Relaxed structures from a DFT study of Rh on Hf's site in HfO2 (P21/c)

They can include metastable forms, forms that only their symmetry keeps from distorting, and reference structures, such as a clean host or a free molecule. Many lattices were held, and may come from another functional. Learned potentials proposed many of the starting structures, and made any amorphous part.

A supercell with the defect (47 Hf, 96 O and 1 Rh atoms, charge +2, net moment 1 μB), relaxed in HSE06:
144
Lattice="-4.2489 10.3633 -5.2169 4.2489 10.3633 5.2169 11.0918 -5.1816 -5.2374" pbc="T T T"
Hf 7.737 5.396 -8.93
O 6.17 6.517 -7.929
O 6.644 3.851 -7.736
O 6.649 9.047 -7.699
O 8.482 0.889 -7.057
O 8.485 11.257 -7.051
O 3.374 6.099 -7.035
O 8.483 6.057 -7.047
Hf 5.063 4.977 -6.764
Hf 5.096 10.189 -6.768
Hf 7.3 2.375 -6.325
Hf 2.184 7.57 -6.308
Hf 7.319 7.554 -6.317
O 9.002 -1.694 -6.005
O 3.9 3.469 -6.028
O 9.011 3.47 -6.029
O -1.19 8.631 -6.026
O 8.997 8.672 -6.023
O 3.926 8.688 -5.877
O 10.857 6.44 -5.361
O 10.857 11.623 -5.352
O 10.846 -3.926 -5.341
O 5.732 1.272 -5.348
O 10.853 1.26 -5.348
O 0.726 6.446 -5.313
O 5.673 6.528 -5.283
O 0.615 11.622 -5.331
O 5.772 11.602 -5.343
O 6.205 3.981 -5.133
O 1.107 9.112 -5.106
O 6.173 9.058 -5.078
O 8.057 6.881 -4.452
O 8.049 1.7 -4.442
O 3.07 6.925 -4.406
O 2.974 11.975 -4.449
O -2.182 12.083 -4.419
O 8.059 12.092 -4.428
Hf 9.753 2.81 -4.152
Rh 4.675 7.981 -4.187
Hf 9.769 7.984 -4.153
Hf 9.757 -2.38 -4.142
Hf 4.657 2.812 -4.149
Hf -0.474 7.984 -4.133
Hf -0.484 13.192 -4.135
Hf 4.649 13.158 -4.145
Hf 9.778 13.182 -4.15
Hf 6.868 0.215 -3.706
Hf 11.987 0.226 -3.713
Hf 1.769 5.376 -3.667
Hf 6.867 5.415 -3.706
Hf 11.988 5.396 -3.716
Hf 1.66 10.607 -3.726
Hf 6.905 10.6 -3.711
Hf 11.982 10.577 -3.713
Hf 6.867 15.763 -3.71
O 8.549 -0.929 -3.353
O 3.469 4.299 -3.408
O 8.57 4.302 -3.415
O 3.507 9.319 -3.424
O -1.631 9.49 -3.408
O 8.582 9.482 -3.42
O 3.467 14.636 -3.402
O 8.578 14.672 -3.401
O 5.268 6.574 -2.761
O 5.315 1.339 -2.729
O 10.409 1.333 -2.737
O 0.195 6.524 -2.725
O 10.413 6.509 -2.742
O 5.288 11.649 -2.738
O 0.193 11.702 -2.736
O 10.413 11.696 -2.739
O 5.304 16.873 -2.727
O 5.72 8.953 -2.639
O 5.794 -1.344 -2.49
O 10.891 3.848 -2.512
O 0.682 3.872 -2.497
O 5.776 3.867 -2.506
O 0.686 9.042 -2.507
O 10.892 9.028 -2.511
O 0.664 14.21 -2.495
O 5.783 14.191 -2.503
O 2.523 11.205 -1.87
O 2.504 0.876 -1.812
O 7.621 0.874 -1.83
O 7.578 6.035 -1.821
O 2.5 6.06 -1.821
O 12.742 6.07 -1.85
O 7.58 11.204 -1.819
O 2.52 16.414 -1.818
Hf 4.209 -0.219 -1.539
Hf -0.907 4.972 -1.517
Hf 4.2 4.96 -1.528
Hf 9.325 4.958 -1.542
Hf -0.906 10.142 -1.515
Hf 9.334 10.142 -1.536
Hf 4.235 10.185 -1.486
Hf -0.895 15.337 -1.522
Hf 4.226 15.32 -1.533
Hf 1.317 2.377 -1.077
Hf 6.436 2.375 -1.098
Hf 11.569 2.393 -1.102
Hf 6.442 7.535 -1.083
Hf 1.317 7.561 -1.089
Hf 11.555 7.551 -1.102
Hf 1.337 12.735 -1.088
Hf 6.445 12.745 -1.081
Hf 1.332 17.917 -1.094
O 3.05 8.659 -0.851
O 3.031 3.478 -0.796
O 8.147 3.453 -0.794
O 13.269 3.487 -0.807
O 8.137 8.641 -0.821
O 3.047 13.82 -0.805
O 4.878 6.429 -0.13
O 9.98 6.436 -0.131
O 4.874 11.619 -0.111
O 0.229 3.924 0.127
O 5.355 3.909 0.111
O 10.455 3.921 0.104
O 0.234 9.104 0.109
O 5.371 9.117 0.059
O 10.447 9.11 0.101
O 0.24 14.278 0.109
O 5.347 14.287 0.114
O 0.254 19.469 0.103
O 2.081 6.905 0.782
O 7.185 6.884 0.782
O 12.3 6.881 0.771
O 2.086 12.059 0.768
O 7.189 12.086 0.792
O 2.086 17.244 0.783
Hf 3.791 7.982 1.068
Hf 8.896 7.98 1.068
Hf 3.778 13.177 1.087
Hf 6.011 5.384 1.525
Hf 6.019 10.585 1.529
O 2.603 4.319 1.814
O 2.616 9.483 1.794
O 7.732 9.491 1.798
O 2.599 14.657 1.823
O 4.451 6.519 2.484
O 4.449 11.712 2.498
O 4.929 9.031 2.697
Hf 3.359 10.152 3.681
